Computed values

Q: What does PET-OMAD-S (machine-learned potential) give for a neutral H interstitial (H_i) in β-copper(I) iodide [P6_3mc, no. 186] (36-atom supercell, I-rich conditions)?
A: The ΔE_f is 0.66 eV.

Q: What does PBE give for an Al substitutional on Si (Al_Si) in Cu2HgSe4Si [I-4, no. 82] (1-in-4 replacement)?
A: The substitutional energy is -1.02 eV.